Calculated properties

With rev-vdW-DF2, we obtain for Al(CH3)2Cp adsorbed on Al/Cu-terminated θ-CuAl2(101) a nearest-neighbour Al_ads–Cu_surf distance of 2.52 angstrom, a shortest Al_ads–Al_surf distance of 2.95 angstrom, a nearest-neighbour C_ads–Al_surf distance of 2.19 angstrom, a longest aluminum-carbon bond length in the adsorbate of 2.34 angstrom and a maximum C–C bond distance in the adsorbate of 1.46 angstrom. With rev-vdW-DF2, we obtain for Al(iPr-amd)I2 adsorbed on Al/Cu-terminated η2-CuAl(001) (axes b < c < a) (iPr-amd: N,N'-diisopropylacetamidinate) (remark: some starts fell apart, so it may be short-lived) a nearest-neighbour Al_ads–Cu_surf distance of 2.31 angstrom, a shortest Al_ads–Al_surf distance of 3.15 angstrom, a nearest-neighbour N_ads–Al_surf distance of 2.02 angstrom, a nearest-neighbour I_ads–Al_surf distance of 2.85 angstrom, a maximum C–C bond distance in the adsorbate of 1.54 angstrom and a longest carbon-nitrogen bond length in the adsorbate of 1.50 angstrom.